First-principles data

Compound  Space group  Case  Theory  Result
TaNb4TiC6  P1, No. 1  neutral Nb vacancy (site 1 of 4), simulation box of 36 atoms  r²SCAN+SOC  density of states within about 0.4 eV of the Fermi energy 0.288 states/eV per atom
tetragonal rutile vanadium(IV) oxide  -  Ga substituting for vanadium, sublattice concentration 1/8  MGGAC  density of states within about 0.4 eV of the Fermi energy 0.315 states/eV per atom; spin polarisation in the vicinity of the Fermi level 99.70 %; M_tot per cell 6.005 Bohr magnetons; largest on-site spin moment 1.316 Bohr magnetons
AlSr2BaO  Pmmm, No. 47  neutral Sr vacancy, simulation box of 30 atoms  DFT-PBEsol  density of states within about 0.4 eV of the Fermi energy 0.709 states/eV per atom
Au4Mg6Sr  P-6m2, No. 187  -  DFT-PBEsol  density of states within about 0.4 eV of the Fermi energy 0.437 states/eV per atom